We ran r2SCAN on an As2BaIrMn(100) slab [I-4m2] (3.9 Å film) (remark: not the ground state; doubtful) and found that its spin polarisation near the Fermi level is -12.02 %.
When a neutral nickel vacancy (site 1 of 2) in CuGeNi2O6 [R3] (40-atom cell) is calculated with r2SCAN (remark: doubtful: the cells may be in different spin or electronic states, so their differences needn't come from the stated change), the spin polarisation near the Fermi level is -4.71 % and the total magnetization of the cell is 13.03 Bohr magnetons.
We ran mBEEF on platinum substituting for rhodium (site 1 of 2) in Al2CoCrRh2Ti2 [P-4m2] (1 in 8) (remark: doubtful: the average over energy may be far from the value at the Fermi level itself, and can even change the other way) and found that its spin polarisation near the Fermi level is -34.01 %.
We ran SCAN+rVV10 on an AlCoIrPt(110) slab [P4mm] (3.9 Å film) (remark: doubtful) and found that its spin polarisation near the Fermi level is -33.89 %.